| Crystal | Case | Theory | Remark | Result |
|---|---|---|---|---|
| isolated system of one neutral rhodium atom and one neutral mercury atom | unrestricted formalism, lowest electronic state obtained | scalar-relativistic r²SCAN | spin-contaminated, so the true ground state's may differ | number of excess majority-spin electrons at a distance of 0.45 Å 1; number of excess majority-spin electrons at a distance of 1.2 Å 1; number of excess majority-spin electrons at a distance of 1.3 Å 1; number of excess majority-spin electrons at a distance of 2.4 Å 1 |
| isolated system of one neutral arsenic atom and one neutral tantalum atom | unrestricted formalism, lowest electronic state obtained | scalar-relativistic PBE0 | unlike r2SCAN's | number of excess majority-spin electrons at a distance of 2.2 Å 0.00 |
| isolated system of one neutral strontium atom and one neutral thallium atom | unrestricted formalism, lowest electronic state obtained | scalar-relativistic r²SCAN | - | number of excess majority-spin electrons at a distance of 2.4 Å 3; number of excess majority-spin electrons at a distance of 2.6 Å 3; number of excess majority-spin electrons at a distance of 2.8 Å 3 |
| isolated system of one neutral nickel atom and one neutral krypton atom | unrestricted formalism, lowest electronic state obtained | scalar-relativistic r²SCAN | - | number of excess majority-spin electrons at a distance of 2.2 Å 2; number of excess majority-spin electrons at a distance of 2.4 Å 2; number of excess majority-spin electrons at a distance of 2.6 Å 2; number of excess majority-spin electrons at a distance of 2.8 Å 2 |
| isolated system of one neutral krypton atom and one neutral rhodium atom | unrestricted formalism, lowest electronic state obtained | scalar-relativistic MP2 | unlike r2SCAN's | number of excess majority-spin electrons at a distance of 3 Å 1 |
| isolated system of one neutral sodium atom and one neutral lutetium atom | unrestricted formalism, lowest electronic state obtained | scalar-relativistic r²SCAN | - | number of excess majority-spin electrons at a distance of 2 Å 2; number of excess majority-spin electrons at a distance of 2.2 Å 2; number of excess majority-spin electrons at a distance of 2.4 Å 2; number of excess majority-spin electrons at a distance of 2.6 Å 2; number of excess majority-spin electrons at a distance of 2.8 Å 2; number of excess majority-spin electrons at a distance of 3 Å 2 |
| isolated system of one neutral argon atom and one neutral ruthenium atom | unrestricted formalism, lowest electronic state obtained | scalar-relativistic MP2 | unlike r2SCAN's | number of excess majority-spin electrons at a distance of 0.4 Å 0.00; number of excess majority-spin electrons at a distance of 1 Å 0.00 |
| an isolated pair of neutral Rh and Pt atoms | lowest electronic state found, spin-unrestricted | scalar-relativistic r²SCAN | - | number of excess majority-spin electrons at a distance of 1 Å 3; number of excess majority-spin electrons at a distance of 1.1 Å 3; number of excess majority-spin electrons at a distance of 1.2 Å 3; number of excess majority-spin electrons at a distance of 1.3 Å 3; number of excess majority-spin electrons at a distance of 1.4 Å 3; number of excess majority-spin electrons at a distance of 1.5 Å 3 |
| isolated system of one neutral silicon atom and one neutral tin atom | unrestricted formalism, lowest electronic state obtained | scalar-relativistic r²SCAN | - | number of excess majority-spin electrons at a distance of 0.25 Å 0.00; number of excess majority-spin electrons at a distance of 0.3 Å 2; number of excess majority-spin electrons at a distance of 0.35 Å 2; number of excess majority-spin electrons at a distance of 0.4 Å 2; number of excess majority-spin electrons at a distance of 0.5 Å 2; number of excess majority-spin electrons at a distance of 0.6 Å 2 |
| isolated system of one neutral indium atom and one neutral lanthanum atom | unrestricted formalism, lowest electronic state obtained | scalar-relativistic r²SCAN | - | number of excess majority-spin electrons at a distance of 0.35 Å 0.00; number of excess majority-spin electrons at a distance of 0.4 Å 0.00; number of excess majority-spin electrons at a distance of 0.45 Å 0.00; number of excess majority-spin electrons at a distance of 0.5 Å 0.00; number of excess majority-spin electrons at a distance of 0.7 Å 2; number of excess majority-spin electrons at a distance of 0.8 Å 4 |
| isolated system of one neutral aluminum atom and one neutral germanium atom | unrestricted formalism, lowest electronic state obtained | scalar-relativistic r²SCAN | - | number of excess majority-spin electrons at a distance of 1.1 Å 1; number of excess majority-spin electrons at a distance of 1.2 Å 1; number of excess majority-spin electrons at a distance of 1.3 Å 1; number of excess majority-spin electrons at a distance of 1.4 Å 1; number of excess majority-spin electrons at a distance of 1.5 Å 1; number of excess majority-spin electrons at a distance of 1.6 Å 1 |
| an isolated pair of neutral Mo and Ru atoms | lowest electronic state found, spin-unrestricted | scalar-relativistic CCSD(T) | unlike r2SCAN's | number of excess majority-spin electrons at a distance of 0.45 Å 2; number of excess majority-spin electrons at a distance of 0.5 Å 2 |